## hydroxylated α-Al$_{2}$O$_{3}$(0001) slab bearing 15.3 bridging OH per square nanometer of surface, band of the antisymmetric deformation of CH3 bonded to O (mixed with the antisymmetric deformation of CH3 bonded to C; 2 modes per cell) at the reacting site after the step O-H* + Hf(MeCp)2Me(OMe) → O-Hf(MeCp)2(OMe)* + CH4, supercell cross-section 1.4 nm²
DFT-PBEsol results
remark: such values missed their lab check in r2SCAN+rVV10; the product may have lower forms
intensity-weighted mean harmonic frequency: 1417 cm-1

## amorphous InGaZnO4 with 6.9 OH per nm², band of the O-H stretch of hydrogen-bonded OH bonded to In and Zn (one mode per cell), 1.2 nm² cell
rev-vdW-DF2 results
remark: such values missed their lab check in r2SCAN+rVV10; one small patch, and a learned potential made the glass
harmonic frequency: 3478 cm-1

## clean Si0.25Ge0.75(001)-2×1, band of the Si-H stretch of SiH bonded to two Ge and Si (one mode per cell) at the reacting site after the step SiH2Cl2(g) → SiHCl2* + H* (at the two atoms of one dimer (bare Si and bare Si)), supercell cross-section 2.5 nm²
r²SCAN+rVV10 results
remark: the product may have lower forms
harmonic frequency: 2158 cm-1
anharmonicity-corrected wavenumber (Morse model): 2078 cm-1
ν̃_harm with H replaced by ²H: 1553 cm-1

## 4H-carborundum, carbon–hydrogen complex (C$_{i}$–H$_{i}$), 4H polytype, charge +1, Cs symmetry, local vibrational mode: the 3rd highest of 6, a bend or wag of H across its bond to C
RPBE at r²SCAN's lattice results
harmonic vibrational frequency: 1401 cm-1

## otherwise H-terminated Si(111), band of the scissor of PH2 bonded to Si (one mode per cell) at the reacting site after the step PH3(g) → PH2* + H* (at two neighbouring top atoms (bare Si and bare Si)), supercell cross-section 1.2 nm²
DFT-PBEsol results
remark: the product may have lower forms
harmonic frequency: 1021 cm-1

## α-cristobalite SiO$_{2}$(101) surface with 4.9 single silanol groups per nm², band of the O-H stretch of OH bonded to Hf (one mode per cell) at the reacting site after the step O-HfCl3* + H2O → O-HfCl2(OH)* + HCl (earlier: HfCl4 binds at O-H and loses Cl as HCl), supercell cross-section 1.6 nm²
DFT-PBEsol results
remark: such values missed their lab check in r2SCAN+rVV10; the product may have lower forms
harmonic frequency: 3700 cm-1

## β-Si$_{3}$N$_{4}$(0001) with 6.0 NH$_{2}$/nm² and 6.0 NH/nm², band of the rock of NH2 bonded to Si (the higher in wavenumber of 2 such; 4 modes per cell) at the reacting site after the step N-H* + MoCl5 → N-MoCl4* + HCl, supercell cross-section 1.5 nm²
DFT-PBEsol results
remark: such values missed their lab check in r2SCAN+rVV10; the product may have lower forms
intensity-weighted mean harmonic frequency: 876 cm-1

## hydroxylated ($\bar{1}$11) surface of monoclinic HfO$_{2}$ with 2.3 terminal OH/nm² and 2.3 bridging OH/nm², band of the bend of OH bonded to two Hf (the 3rd highest in wavenumber of 5 such; one mode per cell) at the reacting site after the step O-H* + HfCl4 → O-HfCl3* + HCl, supercell cross-section 1.3 nm²
r²SCAN+rVV10 results
remark: such values missed their lab check in r2SCAN+rVV10; the product may have lower forms
harmonic frequency: 780 cm-1

## gaseous IrOCl2, name: dichlorooxoiridium
ωB97X-D3(BJ) results
harmonic normal-mode frequency no. 1 of 6 counted from the lowest: 111 cm-1
harmonic normal-mode frequency no. 2 of 6 counted from the lowest: 139 cm-1
harmonic normal-mode frequency no. 3 of 6 counted from the lowest: 202 cm-1
harmonic normal-mode frequency no. 4 of 6 counted from the lowest: 421 cm-1
harmonic normal-mode frequency no. 5 of 6 counted from the lowest: 438 cm-1
harmonic normal-mode frequency no. 6 of 6 counted from the lowest: 1083 cm-1

## otherwise H-terminated Ge(110), band of the antisymmetric stretch of H bonded to Ge and Si (one mode per cell) at the reacting site after the step SiH3* → SiH* + H2(g) (at two bonded surface atoms (Ge-SiH3 and Ge-H)), supercell cross-section 1.4 nm²
r²SCAN+rVV10 results
remark: the product may have lower forms
harmonic frequency: 1266 cm-1
ν̃_harm with H replaced by ²H: 901 cm-1

## monoclinic gallium sesquioxide, oxygen–oxygen complex (O$_{i}$–O$_{i}$), charge +2, at a 3-fold site of O, C1 symmetry, local vibrational mode: the 2nd highest of 2, shared by the defect's O and O
PBEsol at r²SCAN's lattice results
remark: its lab check passed, but had no case like this
harmonic vibrational frequency: 889 cm-1

## wurtzite GaN (space group P63mc), Li on Ga's site next to Sn on Ga's site, charge 0, C1 symmetry, local vibrational mode: the 3rd highest of 5, in a phonon gap
PBEsol at r²SCAN's lattice results
remark: its lab check passed, but had no case like this
harmonic vibrational frequency: 390 cm-1

## gaseous SiClI2, name: chlorodiiodosilyl radical
ωB97X-D3(BJ) results
harmonic normal-mode frequency no. 1 of 6 counted from the lowest: 79 cm-1
harmonic normal-mode frequency no. 2 of 6 counted from the lowest: 118 cm-1
harmonic normal-mode frequency no. 3 of 6 counted from the lowest: 163 cm-1
harmonic normal-mode frequency no. 4 of 6 counted from the lowest: 326 cm-1
harmonic normal-mode frequency no. 5 of 6 counted from the lowest: 439 cm-1
harmonic normal-mode frequency no. 6 of 6 counted from the lowest: 565 cm-1

## bare AlN(10-10), band of the skeletal bend at Al bonded to four N (mixed with the rock of CH3 bonded to Al and Si; symmetric Si-C stretch of CH3 bonded to Si; the higher in wavenumber of 2 such; one mode per cell) at the reacting site after the step SiMe3(NMe2) → SiMe3* + NMe2*, supercell cross-section 0.9 nm²
r²SCAN+rVV10 results
remark: the product may have lower forms; less sure, as it couples to atoms that were held
harmonic frequency: 683 cm-1

## cubic yttrium sesquioxide (space group #206), silicon incorporated on the yttrium sublattice (SiY), charge -1, C1 symmetry, local vibrational mode: the 3rd highest of 3
HSE06 at r²SCAN's lattice results
remark: its lab check passed, but had no case like this
harmonic vibrational frequency: 710 cm-1

## gaseous TiCl2Br, name: bromodichlorotitanium
ωB97X-D3(BJ) results
harmonic normal-mode frequency no. 1 of 6 counted from the lowest: 80 cm-1
harmonic normal-mode frequency no. 2 of 6 counted from the lowest: 82 cm-1
harmonic normal-mode frequency no. 3 of 6 counted from the lowest: 94 cm-1
harmonic normal-mode frequency no. 4 of 6 counted from the lowest: 310 cm-1
harmonic normal-mode frequency no. 5 of 6 counted from the lowest: 468 cm-1
harmonic normal-mode frequency no. 6 of 6 counted from the lowest: 512 cm-1

## (2×1)-reconstructed Si$_{0.5}$Ge$_{0.5}$(100) surface with each dimer atom capped by a single H, band of the Ge-H stretch of GeH bonded to two Ge and Si (one mode per cell) at the reacting site before the step Si-H* + Hf(NMe2)4 → Si-Hf(NMe2)3* + HNMe2, supercell cross-section 1.2 nm²
rev-vdW-DF2 results
remark: one random arrangement of the alloy
harmonic frequency: 1969 cm-1